Formula	Space group	System	Method	Remark	Result
NH<sub>2</sub>/NH-terminated amorphous Si<sub>3</sub>N<sub>4</sub> after structural rearrangement	-	one impact of a neutral 35 eV Ar atom, incident along the normal, on a line that passes 1.12 Å from N 4.2 Å below the top and 0.41 Å from Si 5.2 Å below the top, slab at 0 K, depths below the host's highest atom, negative above it	r²SCAN molecular dynamics	one trajectory, not a mean; a learned potential made the glass	kinetic energy of the substrate at t = 31.5 fs 0.85 eV; kinetic energy of the substrate at t = 37.6 fs 5.66 eV; kinetic energy of the substrate at t = 43.1 fs 9.20 eV; kinetic energy of the substrate at t = 71.3 fs 10.14 eV; kinetic energy of the substrate at t = 126.8 fs 12.46 eV; kinetic energy of the substrate at t = 190.9 fs 8.94 eV
adlayer of cod on Al/Cu-terminated θ-CuAl2(101)	-	1.41 nm² cell, cod: 1,5-cyclooctadiene	rev-vdW-DF2	at best metastable in rev-vdW-DF2; a forced packing, past saturation	work function at a coverage of 4.3 per nm² 4.08 eV; mean net charge per adsorbate from Bader analysis, coverage 4.3 per nm² -1.01 e
B diffusion along the coincidence interface of Rh(111) with N-terminated wurtzite AlN(000-1)	-	matched at 4:3 surface cells, rotated by 30°, AlN strained by -0.1% and -0.1%	DFT (PBEsol)	the same calculation in r2SCAN missed its lab check; an idealized interface	segregation energy from the energetically most favorable site in bulk rhodium (negative if exothermic) -0.25 eV
a-InGaZnO<sub>4</sub> obtained at a quenching rate of 270 K ps⁻¹	-	O atom (bonded to 2 In and 1 Ga; 3.76 Å from the defect) at an O vacancy with one H 2.7 Å away (charge -1; as H on metal; the missing O was bonded to 1 In, 1 Ga and 1 Zn; the metals nearest to the vacant site are In at 1.3 Å, Ga at 1.6 Å, Zn at 2.7 Å, In at 3.1 Å and Ga at 3.4 Å)	r2SCAN meta-GGA	not checked against measurements; a learned potential made the glass; metals trap two of the electrons, and in HSE06 such forms are almost never as stable as charge +1; without the cell's charged background, about 0.2 eV higher per unit of positive charge; with the core hole its sign may differ	O 1s XPS binding energy shift (initial-state approximation) referenced to the mean of all O sites in the defect-free film -0.12 eV; defect-induced initial-state shift in the O 1s binding energy of the same atom 0.06 eV
gas-phase addition pathway from WO<sub>2</sub>Cl<sub>2</sub> + HCOOH to WO(HCOO)(OH)Cl<sub>2</sub>	-	-	ωB97X-D3(BJ)	-	S(TS) − ΣS(isolated starting reactants) at 298 K and 1 bar for step 2 of 2 on the singlet path -182.5 J/(mol K); zero-point energy contribution to the transition-state enthalpy relative to the separated reactants (singlet pathway, step 2 of 2) 2.0 kJ/mol
amorphous indium zinc oxide with an atomic In:Zn ratio of 1:3	-	Zn atom (bonded to 4 O; 3.11 Å from the defect) at interstitial H (charge -1; as H on metal; nearest metals Zn at 1.5 Å, Zn at 1.8 Å, Zn at 2.1 Å, Zn at 2.7 Å and Zn at 3.1 Å)	r2SCAN meta-GGA	not checked against measurements; a learned potential made the glass; usually not the lowest form at this charge; without the cell's charged background, about 0.2 eV higher per unit of positive charge; with the core hole its sign may differ	Zn 1s XPS binding energy shift (initial-state approximation) referenced to the mean of all Zn sites in the defect-free film -0.03 eV; defect-induced initial-state shift in the Zn 1s binding energy of the same atom 0.00 eV
Y on Ta's site in amorphous Ni50Ta50	-	mean over sites	r2SCAN meta-GGA	not checked against measurements; a learned potential made the glass; only 2 sites gave a value	E<sub>sub</sub> (vs. bulk Y and bulk Ta) 1.49 eV
zinc-blende GeSi	F-43m	Cr on Si's site	DD-RSH-CAM	may be too deep; unreliable, as a larger cell changes the relaxation energy greatly; this method missed its lab check on levels	Franck-Condon shift d<sub>FC</sub> for capture of a hole by a center of charge -1 0.17 eV